| Formula | Space group | Theory | Mean Bader charge (In) [e] | Mean Bader charge (Al) [e] | Mean Bader charge (B) [e] |
|---|---|---|---|---|---|
| InAl2B28 | P1, No. 1 | r2SCAN meta-GGA | 1.21 | 2.39 | -0.21 |